DFT results

When a defect pair of hydrogen at an interstitial site and yttrium substituting for calcium in CaF₂ [Fm3̄m, cubic] (charge 0, atom: F with 3 Ca at 2.26 to 2.40 Å and 1 Y at 2.28 Å, 2.3 Å from the defect) is calculated with PBEsol ΔSCF on r²SCAN geometries (remark: such values missed their lab check, which had only other elements), the EB(F 1s) − EB(F 1s, perfect crystal) is 0.29 eV.